## AlN in P63mc, ordered alloy with B on 1 of 2 Al sites, wurtzite structure, neutral AlBN2 cell of symmetry P3m1, B fills whole (0001) planes, in tension along [0001], other stresses relaxed
RPBE results
remark: not checked against measurements; earlier instabilities weren't tested
ideal tensile strength (first peak of the true stress): 49.8 GPa
engineering tensile strain at the peak stress: 14.1 %
change in the ideal tensile strength from the pure host's: 40.3 %